Compound & System & Method & Remark & Result \\
\hline
amorphous In-Zn oxide (In:Zn = 1:2) & O atom (bonded to 2 In and 2 Zn; 2.92 Å from the defect) at interstitial H (charge +1; as a hydroxyl; nearest metals Zn at 2.4 Å, Zn at 2.4 Å, Zn at 2.5 Å, Zn at 2.6 Å and In at 2.6 Å) & LAK on r2SCAN geometries & such values missed their lab check; a learned potential made the glass; the sign means little, as η is near 1 & ¹⁷O NMR quadrupolar coupling parameter C_Q -2.38 MHz \\
amorphous oxide of In and Ga in the atomic ratio 2:1 & O atom (bonded to 3 In and 1 Ga; 2.91 Å from the defect) at interstitial H (charge -1; as H on metal; nearest metals Ga at 1.7 Å, In at 1.9 Å, Ga at 3.0 Å, In at 3.2 Å and In at 3.4 Å) & r2SCAN meta-GGA & such values missed their lab check; a learned potential made the glass; the structure isn't a minimum in HSE06; usually not the lowest form at this charge & ¹⁷O NMR quadrupolar coupling parameter C_Q -1.88 MHz; asymmetry parameter of the nuclear quadrupole interaction 0.82 \\
amorphous In-Ga oxide (In:Ga = 1:1) & O atom (bonded to 2 In and 1 Ga; 3.41 Å from the defect) at an O vacancy (charge +2; the missing O was bonded to 1 In and 2 Ga; nearest metals In at 2.4 Å, Ga at 2.9 Å, In at 3.3 Å, Ga at 3.4 Å and Ga at 3.5 Å) & LAK on r2SCAN geometries & such values missed their lab check; a learned potential made the glass; includes a lasting rearrangement of the glass & ¹⁷O NMR quadrupolar coupling parameter C_Q 5.75 MHz \\
amorphous oxide of Ga and Zn in the atomic ratio 5:1 & O atom (bonded to 3 Ga; 2.58 Å from the defect) at an O vacancy (charge 0; the missing O was bonded to 3 Ga; nearest metals Ga at 1.5 Å, Ga at 1.6 Å, Ga at 2.8 Å, Ga at 3.1 Å and Ga at 3.7 Å) & r2SCAN meta-GGA & such values missed their lab check; a learned potential made the glass & ¹⁷O NMR quadrupolar coupling parameter C_Q 5.63 MHz; asymmetry parameter of the nuclear quadrupole interaction 0.12 \\
amorphous In-Ga-Zn oxide (In:Ga:Zn = 3:1:1) & O atom (bonded to 2 In, 1 Ga and 1 Zn; 2.62 Å from the defect) at an O vacancy (charge +2; the missing O was bonded to 2 In and 2 Zn; nearest metals Zn at 2.2 Å, In at 2.5 Å, Zn at 2.6 Å, In at 2.7 Å and Zn at 3.6 Å) & HSE06 on r2SCAN geometries & such values missed their lab check; a learned potential made the glass & ¹⁷O NMR quadrupolar coupling parameter C_Q 4.15 MHz \\
amorphous 2:1:1 indium-gallium-zinc oxide & O atom (bonded to 2 In, 1 Ga and 1 Zn; 2.37 Å from the defect) at an O vacancy holding one H (charge -1; as H on metal; the missing O was bonded to 3 In and 1 Zn; nearest metals Zn at 1.7 Å, In at 1.9 Å, In at 2.0 Å, In at 2.4 Å and Ga at 3.7 Å) & HSE06 on r2SCAN geometries & such values missed their lab check; a learned potential made the glass; it may ionize in a larger cell; metals trap two of the electrons, and in HSE06 such forms are almost never as stable as charge +1; the sign means little, as η is near 1 & ¹⁷O NMR quadrupolar coupling parameter C_Q 3.36 MHz \\
amorphous 3:2:1 indium-gallium-zinc oxide & O atom (bonded to 2 In, 1 Ga and 1 Zn; 3.41 Å from the defect) at an O vacancy with one H 2.4 Å away (charge -1; as H on metal; the missing O was bonded to 1 In, 1 Ga and 2 Zn; the metals nearest to the vacant site are In at 1.7 Å, In at 1.9 Å, Ga at 2.5 Å, In at 2.5 Å and In at 3.4 Å) & LAK on r2SCAN geometries & such values missed their lab check; a learned potential made the glass; it may ionize in a larger cell; metals trap two of the electrons, and in HSE06 such forms are almost never as stable as charge +1 & ¹⁷O NMR quadrupolar coupling parameter C_Q 1.45 MHz \\
amorphous 1:3:6 indium-gallium-zinc oxide & O atom (of a hydroxyl; neighbours Zn at 1.96 Å (which has 5 O), Ga at 2.07 Å (4 O), Zn at 2.09 Å (4 O); H at 0.995 Å; 1.0 Å from the defect) at interstitial H (charge -1; as a hydroxyl; nearest metals Zn at 2.4 Å, In at 2.6 Å, Ga at 2.6 Å, Ga at 2.6 Å and Zn at 2.7 Å) & LAK on r2SCAN geometries & such values missed their lab check; a learned potential made the glass; metals trap two of the electrons, and in HSE06 such forms are almost never as stable as charge +1 & ¹⁷O NMR quadrupolar coupling parameter C_Q -3.84 MHz; asymmetry parameter of the nuclear quadrupole interaction 0.18 \\
amorphous 10:1:1 indium-gallium-zinc oxide & O atom (bonded to 3 In; 2.97 Å from the defect) at two interstitial H from a split H2 (charge 0; as one H on metal and a hydroxyl; the metals nearest to either H are In at 1.9 Å, In at 2.0 Å, In at 2.5 Å, In at 2.6 Å and In at 2.7 Å) & LAK on r2SCAN geometries & such values missed their lab check; a learned potential made the glass & ¹⁷O NMR quadrupolar coupling parameter C_Q 5.14 MHz \\
amorphous oxide of Ga and Zn in the atomic ratio 1:5 & O atom (bonded to 2 Ga and 2 Zn; 2.59 Å from the defect) at interstitial H (charge -1; as H on metal; nearest metals Zn at 1.6 Å, Ga at 1.7 Å, Ga at 3.1 Å, Zn at 3.2 Å and Zn at 3.4 Å) & r2SCAN meta-GGA & such values missed their lab check; a learned potential made the glass; usually not the lowest form at this charge & ¹⁷O NMR quadrupolar coupling parameter C_Q 2.90 MHz; asymmetry parameter of the nuclear quadrupole interaction 0.89 \\
amorphous In-Ga-Zn oxide (In:Ga:Zn = 1:4:1) & O atom (bonded to 3 Ga; to 1 In and 3 Ga without the defect; 3.03 Å from the defect) at an O vacancy (charge 0; the missing O was bonded to 3 In and 1 Ga; nearest metals Ga at 1.6 Å, In at 1.8 Å, In at 2.6 Å, In at 2.7 Å and Ga at 3.2 Å) & HSE06 on r2SCAN geometries & such values missed their lab check; a learned potential made the glass & ¹⁷O NMR quadrupolar coupling parameter C_Q 3.52 MHz \\
amorphous In-Zn oxide (In:Zn = 1:5) & O atom (bonded to 1 In and 3 Zn; to 4 Zn without the defect; 3.56 Å from the defect) at interstitial H (charge -1; as a hydroxyl; nearest metals Zn at 2.3 Å, Zn at 2.3 Å, Zn at 2.5 Å, Zn at 2.5 Å and In at 2.6 Å) & HSE06 on r2SCAN geometries & such values missed their lab check; a learned potential made the glass; it may ionize in a larger cell; metals trap two of the electrons, and in HSE06 such forms are almost never as stable as charge +1 & ¹⁷O NMR quadrupolar coupling parameter C_Q 3.30 MHz \\
amorphous oxide of Ga and Zn in the atomic ratio 1:2 & O atom (bonded to 2 Ga and 1 Zn; 3.34 Å from the defect) at interstitial H (charge -1; as a hydroxyl; nearest metals Ga at 2.5 Å, Zn at 2.6 Å, Ga at 2.7 Å, Zn at 2.7 Å and Zn at 2.7 Å) & HSE06 on r2SCAN geometries & such values missed their lab check; a learned potential made the glass; metals trap two of the electrons, and in HSE06 such forms are almost never as stable as charge +1; the sign means little, as η is near 1 & ¹⁷O NMR quadrupolar coupling parameter C_Q 5.07 MHz \\
amorphous 2:3:1 indium-gallium-zinc oxide & O atom (bonded to 3 In and 1 Ga; 2.96 Å from the defect) at an O vacancy (charge 0; the missing O was bonded to 2 In and 2 Ga; nearest metals Ga at 1.6 Å, In at 1.8 Å, In at 2.5 Å, Ga at 2.8 Å and Zn at 2.9 Å) & LAK on r2SCAN geometries & such values missed their lab check; a learned potential made the glass; the sign means little, as η is near 1 & ¹⁷O NMR quadrupolar coupling parameter C_Q -2.84 MHz \\
amorphous 5:1:3 indium-gallium-zinc oxide & O atom (bonded to 3 In and 1 Zn; 3.84 Å from the defect) at interstitial H (charge +1; as a hydroxyl; nearest metals Zn at 2.4 Å, Zn at 2.5 Å, Zn at 2.5 Å, In at 2.6 Å and In at 2.7 Å) & LAK on r2SCAN geometries & such values missed their lab check; a learned potential made the glass; the structure isn't a minimum in HSE06; includes a lasting rearrangement of the glass & ¹⁷O NMR quadrupolar coupling parameter C_Q -2.54 MHz \\
amorphous 1:1:4 indium-gallium-zinc oxide & O atom (bonded to 1 In, 1 Ga and 1 Zn; 3.33 Å from the defect) at interstitial H (charge +1; as a hydroxyl; nearest metals Zn at 2.4 Å, Ga at 2.4 Å, Zn at 2.6 Å, In at 2.7 Å and Ga at 2.8 Å) & r2SCAN meta-GGA & such values missed their lab check; a learned potential made the glass; includes a lasting rearrangement of the glass & ¹⁷O NMR quadrupolar coupling parameter C_Q 2.82 MHz; asymmetry parameter of the nuclear quadrupole interaction 0.60 \\
amorphous Ga-Zn oxide (Ga:Zn = 2:1) & O atom (bonded to 2 Ga and 1 Zn; 2.54 Å from the defect) at interstitial H (charge -1; as a hydroxyl; nearest metals Ga at 2.3 Å, Zn at 2.4 Å, Ga at 2.5 Å, Ga at 2.5 Å and Zn at 2.7 Å) & HSE06 on r2SCAN geometries & such values missed their lab check; a learned potential made the glass; metals trap two of the electrons; includes a lasting rearrangement of the glass & ¹⁷O NMR quadrupolar coupling parameter C_Q 5.44 MHz \\
amorphous oxide of In and Ga in the atomic ratio 1:5 & O atom (bonded to 1 In and 2 Ga; 3.28 Å from the defect) at an O vacancy with two H 4.2 and 7.2 Å away (charge +2; as one H on metal and a hydroxyl; the missing O was bonded to 3 Ga; the metals nearest to the vacant site are Ga at 1.9 Å, Ga at 2.2 Å, Ga at 2.3 Å, Ga at 3.0 Å and Ga at 3.0 Å) & r2SCAN meta-GGA & such values missed their lab check; a learned potential made the glass & ¹⁷O NMR quadrupolar coupling parameter C_Q 5.30 MHz; asymmetry parameter of the nuclear quadrupole interaction 0.62 \\
Ga$_2$O$_3$ with an amorphous structure & O atom (bonded to 3 Ga at 1.85 to 1.89 Å), defect-free, melt-quenched sample 5 & r2SCAN meta-GGA & such values missed their lab check; a learned potential made the glass & ¹⁷O NMR quadrupolar coupling parameter C_Q 5.60 MHz; asymmetry parameter of the nuclear quadrupole interaction 0.25 \\
amorphous 1:3:2 indium-gallium-zinc oxide & O atom (bonded to 2 Ga and 1 Zn; 3.53 Å from the defect) at interstitial H (charge -1; as H on metal; nearest metals Ga at 1.6 Å, Zn at 2.3 Å, Zn at 2.4 Å, Ga at 2.7 Å and Zn at 3.1 Å) & LAK on r2SCAN geometries & such values missed their lab check; a learned potential made the glass; usually not the lowest form at this charge & ¹⁷O NMR quadrupolar coupling parameter C_Q 5.22 MHz \\
amorphous In-Zn oxide (In:Zn = 1:3) & O atom (bonded to 3 In and 1 Zn; 3.66 Å from the defect) at an O vacancy (charge +2; the missing O was bonded to 3 In and 1 Zn; nearest metals In at 2.0 Å, Zn at 2.3 Å, In at 2.4 Å, In at 2.7 Å and In at 3.5 Å) & LAK on r2SCAN geometries & such values missed their lab check; a learned potential made the glass; includes a lasting rearrangement of the glass & ¹⁷O NMR quadrupolar coupling parameter C_Q -1.85 MHz \\
amorphous 2:1:3 indium-gallium-zinc oxide & O atom (bonded to 2 In and 1 Ga at 1.87 to 2.15 Å), defect-free, melt-quenched sample 5 & HSE06 on r2SCAN geometries & such values missed their lab check; a learned potential made the glass & ¹⁷O NMR quadrupolar coupling parameter C_Q 4.70 MHz \\
amorphous oxide of In and Ga in the atomic ratio 1:2 & O atom (bonded to 3 Ga; 3.17 Å from the defect) at an O vacancy (charge +2; the missing O was bonded to 3 Ga; nearest metals Ga at 1.9 Å, Ga at 2.2 Å, Ga at 2.6 Å, In at 2.8 Å and Ga at 3.1 Å) & r2SCAN meta-GGA & such values missed their lab check; a learned potential made the glass; includes a lasting rearrangement of the glass & ¹⁷O NMR quadrupolar coupling parameter C_Q 4.81 MHz; asymmetry parameter of the nuclear quadrupole interaction 0.65 \\
amorphous In-Ga-Zn oxide (In:Ga:Zn = 4:1:1) & O atom (bonded to 4 In at 2.08 to 2.32 Å), defect-free, quenched sample 6 & HSE06 on r2SCAN geometries & such values missed their lab check; a learned potential made the glass & ¹⁷O NMR quadrupolar coupling parameter C_Q 2.36 MHz \\